Compound  Space group  System  Functional  Average DOS within approximately ±0.4 eV of the Fermi level [states/eV per atom]
LaZrPd6  No. 123  point defect V_Pd× (next to 4 La and 8 Pd), periodic cell with 32 atoms  OFR2  0.206